| Formula | Space group | Method | Calculated least direct gap [eV] |
|---|---|---|---|
| monoclinic TlV2Br6 | #12 | HSE | 1.04 |